Calculated properties

Ta(CH₃O)₄(NH) adsorbed on the N-terminated (101̄1) surface of ε-TaN by rev-vdW-DF2 -> nearest-neighbour Ta_ads–N_surf distance 2.08 Å, shortest bond between an Ta atom of the adsorbate and an Ta atom of the surface 2.88 Å, nearest-neighbour O_ads–Ta_surf distance 2.05 Å, nearest-neighbour N_ads–Ta_surf distance 2.17 Å, length of the longest Ta-O bond within the adsorbed species 2.24 Å, length of the longest C-O bond within the adsorbed species 1.44 Å